TASK on r²SCAN geometries run on Se-doped GaSb (F-43m, 6.25% of Sb sites substituted, 1.1×10²¹ cm⁻³), periodic array of neutral dopants, at the undoped r2SCAN+rVV10 lattice, no spin-orbit coupling (remark: not checked against measurements; the sampled k-points may miss some valleys) finished: Fermi level relative to the conduction band minimum of the undoped host at the same electron concentration with a jellium background = 0.682 eV
r²SCAN on r²SCAN+rVV10 geometries run on 2H-WSe2 (P63/mmc) with Br on 6.25% of the Se sites (2.0×10²¹ cm⁻³), bulk layered crystal, periodic array of neutral dopants, at the undoped r2SCAN+rVV10 lattice, no spin-orbit coupling (remark: not checked against measurements) finished: penetration of the Fermi level into the rigid conduction band of the undoped host filled with as many electrons = 0.292 eV, DOS at the Fermi level in the rigid-band approximation (undoped host, same electron density) = 1.6e+22 per eV per cm³